Computed values

Task: estimate the r2SCAN result for the (100) surface of CsCdInP2 (space group C2/m) (13.7 Å film).
Answer: E_vac − E_CBM 2.6 eV

Q: What does HSE06+D3 give for a two-dimensional crystal of ZrSe2Cl2 (space group C2/m, #12) (2 layers)?
A: The E_vac − E_CBM is 4.1 eV.

Task: estimate the HSE06+D3(BJ) result for a sheet of SnTiNb2S8 (space group C2) (2 layers) (remark: doubtful).
Answer: E_vac − E_CBM 5.6 eV

Task: estimate the HSE06+D3(BJ) result for a sheet of HfTe2 (space group R-3m) (1 layer) (remark: doubtful).
Answer: E_vac − E_CBM 4.6 eV

Task: estimate the N12-SX result for the (100) surface plane of La2STe2 (space group Cmc2_1, #36) (9.0 Å film).
Answer: E_vac − E_CBM 2.8 eV

Q: What does r2SCAN give for the (100) surface plane of NaAlSe2 (space group I4/mcm, #140) (7.5 Å film)?
A: The E_vac − E_CBM is 3.2 eV.

Task: estimate the r2SCAN result for the (100) surface plane of Rb2PdH4 (space group I4/mmm, #139) (12.0 Å film).
Answer: E_vac − E_CBM 1.8 eV

Q: What does N12 give for a two-dimensional crystal of ScOBr?
A: The E_vac − E_CBM is 4.0 eV.

Task: estimate the HSE06+D3(BJ) result for a two-dimensional crystal of ZrS2Br2 (space group P-1, #2) (1 layer).
Answer: E_vac − E_CBM 4.3 eV

Q: What does LDA give for the (100) surface of K2MgGeS4 (space group I-42m) (11.4 Å film)?
A: The E_vac − E_CBM is 3.5 eV.

Task: estimate the HSE06 result for the (110) surface plane of Pb3Se2Te (space group P2/m, #10) (3.8 Å film).
Answer: E_vac − E_CBM 3.7 eV

Q: What does HSE06 give for the (001) surface plane of SrSeO4 (space group I4_1/a, #88) (12.1 Å film)?
A: The E_vac − E_CBM is 2.7 eV.

Task: estimate the PBEsol result for the (100) surface plane of CdZn2O3 (space group I-4m2, #119) (9.9 Å film).
Answer: E_vac − E_CBM 5.2 eV

Q: What does r2SCAN give for the (010) surface plane of YHOS (space group P2_1/m, #11) (9.7 Å film)?
A: The E_vac − E_CBM is 1.9 eV.

Q: What does HSE12 give for the (11-20) surface of ZnHfN2 (space group P3m1) (4.8 Å film)?
A: The E_vac − E_CBM is 1.9 eV.

Q: What does HISS give for a (11-20) film of In2Ga2P3As (about 10 Å thick (on the ordered crystal's own axes))?
A: The E_vac − E_CBM is 3.5 eV.

Task: estimate the r2SCAN+D4 result for the (11-20) surface of SrZnOTe (space group P63mc) (10.4 Å film).
Answer: E_vac − E_CBM 2.0 eV

Q: What does r2SCAN+rVV10 give for the (11-20) surface plane of BaSbAsO6 (space group P312, #149) (5.1 Å film)?
A: The E_vac − E_CBM is 4.1 eV.

Q: What does vdW-DF2 give for the (11-20) surface plane of BeHgZn2S4 (space group R3m, #160) (5.6 Å film)?
A: The E_vac − E_CBM is 4.5 eV.

Q: What does PBEsol give for the (100) surface plane of In2AlAs3 (space group C2, #5) (12.6 Å film)?
A: The E_vac − E_CBM is 4.2 eV.

Q: What does BEEF-vdW give for a sheet of VSn2S4Se2 (space group C2/m) (2 layers)?
A: The E_vac − E_CBM is 6.2 eV.

Task: estimate the r2SCAN result for the (100) surface plane of AgZnPS4 (space group I-4, #82) (5.7 Å film).
Answer: E_vac − E_CBM 3.5 eV

Q: What does LDA give for a two-dimensional crystal of ZrSeHI (space group R3m, #160) (1 layer) (remark: doubtful)?
A: The E_vac − E_CBM is 2.7 eV.

Q: What does WC give for the (110) surface plane of Tl2TeCl2Br4 (space group C2/m, #12) (11.9 Å film)?
A: The E_vac − E_CBM is 4.2 eV.

Task: estimate the PBEsol result for the (010) surface plane of NdH2O2Cl (space group P2_1/m, #11) (3.8 Å film).
Answer: E_vac − E_CBM 4.0 eV

Task: estimate the HISS result for S at the Se position in a sheet of MgPSe3 (1 in 24).
Answer: E_vac − E_CBM 3.3 eV

Q: What does r2SCAN give for the (001) surface plane of RhTaO4 (space group P2/c, #13) (7.7 Å film)?
A: The E_vac − E_CBM is 5.6 eV.

Q: What does r2SCAN give for the (001) surface plane of ZnO (space group Pnma, #62) (13.0 Å film)?
A: The E_vac − E_CBM is 4.1 eV.
In experiments on ZnO (P63mc), the electron affinity is 4.3 eV.

Q: What does r2SCAN+SOC give for the (001) surface plane of PdAsS (space group P2_13, #198) (11.8 Å film)?
A: The E_vac − E_CBM is 5.1 eV.

Q: What does HSE12 give for the (100) surface of SrSeO3 (space group P21/m) (4.2 Å film)?
A: The E_vac − E_CBM is 0.9 eV.

Task: estimate the TASK result for a two-dimensional crystal of gamma′-GaSe (3 layers).
Answer: E_vac − E_CBM 3.1 eV
When GaSe (phase not stated) is measured, the electron affinity is 3.35 eV.

Q: What does r2SCAN give for the (100) surface of Cd5SSe4 (space group Immm) (7.9 Å film)?
A: The E_vac − E_CBM is 4.8 eV.